DFT results

r²SCAN+rVV10 run on Cs2 S4 Si1 Zn1 in Fddd finished: electron density of states mass = 0.87 m_e, effective density of conduction states at 300 K = 2e+19 per cm³, distance to the next conduction band = 0.14 eV, hole mass = 1.7 m_e, hole density of states mass = 3.2 m_e, effective density of valence states at 300 K = 1.4e+20 per cm³
r2SCAN meta-GGA run on Y(IO3)3 in P21/c finished: volume = 15.4 Å³/atom
r2SCAN meta-GGA run on Cu2 Ga1 Ti1 in Fm-3m finished: wavelength (dip in reflectance) = 480 nm, reflectance (dip in reflectance) = 36 %
r2SCAN meta-GGA run on ZrNbB2 in Amm2 finished: mean Bader charge (Zr) = 1.49 e, mean Bader charge (Nb) = 0.84 e, mean Bader charge (B) = -1.16 e
r²SCAN+rVV10 shifted to the HSE06 gap run on C10H10N4 in P-1 finished: refractive index at long wavelengths = 1.83, electronic permittivity = 3.34, refractive index at 589 nm = 1.89, birefringence at long wavelengths = 0.577, birefringence at 589 nm = 0.674, Abbe number = 17
r2SCAN meta-GGA run on Pd1 Ti4 Zn1 in P4/mmm finished: absorption of a small sphere in water (400 to 700 nm) = 15 μm²/μm³, absorption of a small sphere in water (700 to 1350 nm) = 3.8 μm²/μm³
r2SCAN meta-GGA run on Au2 In9 La3 in Immm finished: permittivity at 633 nm (ε1) = -4.4, permittivity at 633 nm (ε2) = 26
r2SCAN meta-GGA run on Ba3 Br1 O10 P3 in P2_12_12_1 finished: nearest neighbours (P–O) = 1.50 Å, nearest neighbours (Ba–O) = 2.67 Å, nearest neighbours (Ba–Br) = 3.21 Å